Computed values

Within HSE06 ΔSCF on r2SCAN+rVV10 geometries, an N atom (in C12H33HfN4; bonded to 2 C and Hf; one of 3 alike) of reacted Hf(NEtMe)4 (turned into C12H33HfN4 (with H from the slab, on O)) on α-quartz SiO2(0001) with 9.7 geminal silanols per nm² (coverage 0.70 per nm²) (remark: not checked against measurements; other products may be lower) is found to have a N 1s core-level shift relative to N bonded to 2 C and one Hf in gas-phase Hf(NEtMe)4 of -0.11 eV. Within r2SCAN ΔSCF on r2SCAN+rVV10 geometries, an N atom (in C9H17HfN2; bonded to 2 C and Hf; accepting an H bond from N; one of 2 alike) of the adsorbed product of the step N-H* + HfCp(NMe2)3 → N-Hf(C5H5)(NMe2)2* + HNMe2 on Si3N4(0001) (β phase, NH2: 6.0 nm⁻², NH: 6.0 nm⁻²) (areal coverage of 0.67 per square nanometer) (remark: not checked against measurements; the product may have lower forms) is found to have a N 1s BE shift with respect to N attached to 2 C and one Hf in the free CpHf(NMe2)3 molecule of -0.99 eV, a ΔBE_initial(N 1s) vs. N bonded to 2 C and Hf in HfCp(NMe2)3(g) of -0.16 eV and a N 1s final-state shift with respect to N bonded to 2 C and Hf in the free HfCp(NMe2)3 molecule of -0.83 eV.